trigonal SrMg2N2(0001)/PuBr3-type DyCl3(001) junction, fit 2 | r2SCAN+rVV10 with HSE06 band edges (remark: 4f levels left out) | valence offset (film less substrate): 4.02 eV | conduction offset (film less substrate): 2.18 eV
F-43m HfPdSn(110) on F-43m CdTe(110) | r2SCAN+rVV10 with HSE06 band edges | valence offset (film less substrate): 0.926 eV | conduction offset (film less substrate): 0.215 eV
orthorhombic CaSO4(010)/matlockite-type BaHCl(001) junction | r2SCAN+rVV10 with HSE06 band edges | valence offset (film less substrate): -2.45 eV | conduction offset (film less substrate): 1.33 eV
tetragonal Ga2AsP(100) [zincblende (110)]/rhombohedral AgScO2(0001) junction, fit 3 | r2SCAN+rVV10 with HSE06 band edges | valence offset (film less substrate): 1.06 eV | conduction offset (film less substrate): -0.704 eV
F-43m ZnS(110) on Pn-3m Cu2O(110) | r2SCAN+rVV10 with HSE06 band edges | valence offset (film less substrate): -1.18 eV | conduction offset (film less substrate): 0.275 eV
orthorhombic RbO(001)/tetragonal CuInSe2(110) junction | r2SCAN+rVV10 with HSE06 band edges | valence offset (film less substrate): 0.292 eV | conduction offset (film less substrate): 3.05 eV
P42/mnm MnF2(100) on P21/c TaON(100) | r2SCAN+rVV10 with HSE06 band edges | valence offset (film less substrate): -0.308 eV | conduction offset (film less substrate): 1.43 eV
cubic BaSnO3(110)/cubic InP(110) junction | r2SCAN+rVV10 with HSE06 band edges | valence offset (film less substrate): -2.85 eV | conduction offset (film less substrate): -1.65 eV